Calculated properties

intermetallic Fe2Co2PtNi (Amm2), (010) face, 3.6-Å-thick slab by r²SCAN → WF 4.63 eV
Bi3SbS2Te2Se2 (Cm) by r2SCAN+D3(BJ) → hole effective mass (harmonic mean over directions) 0.230 m0, mixing energy relative to Bi3SbS2Te4 and Bi3SbS2Se4 in the Cm structure -12.63 meV/atom
Ge3C (R3m), Al substituting for Ge (next to 3 C), 1 in 21 by LDA → energy of substitution -1.72 eV
InGaN2 (indium gallium nitride) (Pmn2_1) by GFN1-xTB (tight binding) → Voigt–Reuss–Hill shear modulus 38.08 GPa, Young's modulus (Voigt–Reuss–Hill average) 99.64 GPa
BC15, atomically thin sheet, middle impurity pair by PBE (remark: doubtful: it includes the strain energy of another functional's geometry) → pair binding energy (negative = bound) -0.004 eV
zinc-blende InSb (F-43m), Fe substituting for In, 1 in 16 by PBEsol (remark: doubtful) → energy of substitution 1.68 eV
SrPtAs (P63/mmc), Ge substituting for As, 1 in 8 by AM05 (remark: doubtful: it includes the strain energy of another functional's geometry) → energy of substitution 0.54 eV
AlBN2 (R3m), (11-20) surface, 4.3 Å film by HSE06@PBE → electron affinity 3.31 eV
Si, (001)-oriented slab, around 10 Å in thickness by PBEsol (remark: doubtful) → density of states N(E) averaged over approximately E_F ± 0.2 eV 0.388 states/eV per atom
InGaSSe (P3m1), point defect Cl(S) (next to 3 In), 1 of 8 replaced by MACE-MPA-0+D3(BJ) (machine-learned potential) → energy of substitution -0.34 eV
BaSnS2, (010) film, about 12 Å thick by HSE06@PBE → calculated smallest valence-to-conduction band gap at the same k-point 2.521 eV
Ti3CN2 (P-3m1) by PBE → density of states N(E) averaged over approximately E_F ± 0.4 eV 0.357 states/eV per atom
Li2TaPO6 (R3), neutral O vacancy (next to 1 P), 40-atom cell, from the pure elements by SevenNet-0+D3(BJ) (machine-learned potential) → defect formation energy 5.45 eV
CrMo3C2N2 (P-6m2), neutral C vacancy, 32-atom cell by PBEsol → mean outward relaxation of the nearest neighbours around the defect 0.040 Å, maximum host-atom displacement 0.068 Å
InGaO3 (indium gallium oxide), (100)-oriented slab, approximately 13 Å thick, indexed in the ordered unit cell, with Sc on the outermost In sites by PBEsol → mean NN distance 1.895 Å, thickness between the outermost atoms 10.38 Å, substituent–host NN distance in the slab 2.010 Å
intermetallic Ti3Nb (I4/mmm), (100) face, 5.9-Å-thick slab by PBEsol → density of states N(E) averaged over approximately E_F ± 0.2 eV 1.679 states/eV per atom